Computed values

compound & symmetry & system & functional & remark & result & measured \\
\hline
WSSe & C2/m & sheet, 2 layers & HSE06@PBE & - & electron affinity χ 3.50 eV & - \\
MgHfP2 & #166 & Se atom occupying a P lattice site, 1 in 14 & DFT (LDA) & - & substitution energy -0.90 eV & - \\
TiSi2(010) slab & #71 & 11.9 Å film & RPBE & - & N(EF) 0.437 states/eV per atom & - \\
t-ZrO2 & - & - & rSCAN & - & calculated largest energy gap near the Fermi level 4.545 eV; calculated energy of the lowest unoccupied state relative to the highest occupied state 4.545 eV & band gap = 5.8 eV (tetragonal) \\
zinc-blende CdSe & F-43m & (110) surface, 8.7 Å film & DFT-r2SCAN & - & IP 6.00 eV & CdSe (wurtzite, P63mc): ionisation energy = 6.62 eV ((110) face, photothreshold) \\
Cd4SeTe3 & #6 & Ga atom occupying a Cd lattice site (site 2 of 4), 1 in 16 & DFT-PBEsol & - & calculated energy of the lowest unoccupied state relative to the highest occupied state 0.000 eV & - \\
LiNbO3-type LiTaO3(11-20) slab & - & 10.3 Å film & RPBE & - & surface formation energy 1.02 J m⁻² & - \\
Ga3P2As & Imm2 & neutral Ga-on-As antisite, 30-atom cell, from the pure elements & DFT-PBEsol & - & E_form 2.26 eV & - \\
SiGe(010) slab & #44 & 11.9 Å film, hydrogen-capped & DFT-PBE & - & electron affinity χ 3.48 eV & - \\
WMoS3Te & #44 & neutral S on the Te site, 24-atom cell, from the pure elements & DFT-PBEsol & doubtful: it includes the strain energy of another functional's geometry & E_form -1.52 eV & - \\
IrRhAs2I2 & - & sheet & DFT-PBE & - & density of states N(E) averaged over approximately EF ± 0.4 eV 0.595 states/eV per atom & - \\
IrPt3Ge2Si2 & #6 & As atom occupying a Ge lattice site (next to 2 Ge, 1 Ir and 5 Pt), 25% As & DFT-PBE & - & density of states N(E) averaged over approximately EF ± 0.4 eV 0.305 states/eV per atom & - \\
MgCuO2 & P21/m & Ga substituting for Cu (site 2 of 2), 1 in 8 & DFT-PBEsol & - & substitution energy -2.79 eV & - \\
GeHfO4(100) slab & #65 & 6.6 Å film & DFT-PBE & - & IP 7.99 eV & - \\
CsKAg4Cl4IBr & #6 & - & AM05 & doubtful: it includes the strain energy of another functional's geometry & mixing energy relative to Cs2Ag4Cl4IBr and K2Ag4Cl4IBr in the Pm structure 2.197 meV atom⁻¹ & - \\
WMoRu6 & P-6m2 & neutral W-on-Ru antisite (site 2 of 2), 24-atom cell, from the pure elements & DFT-PBEsol & - & E_form 0.46 eV & - \\